DFT results

K2TaNbO6 (R3m) | G0W0 from r2SCAN | G₀W₀ conduction-band complexity factor 1.4 | G₀W₀ conduction-band effective mass in the light-mass direction 0.75 mₑ | maximum eigenvalue of the G0W0 electron effective mass tensor 1.04 mₑ | assured Fermi surface complexity factor for electrons from G0W0 1.4 | assured electron density-of-states effective mass (G0W0) 1.18 mₑ
Zr2N2S (P-3m1) | G0W0 from r2SCAN | G₀W₀ conduction-band complexity factor 2.1 | G₀W₀ conduction-band effective mass in the light-mass direction 0.33 mₑ | maximum eigenvalue of the G0W0 electron effective mass tensor 0.72 mₑ | assured Fermi surface complexity factor for electrons from G0W0 2.1 | assured electron density-of-states effective mass (G0W0) 0.67 mₑ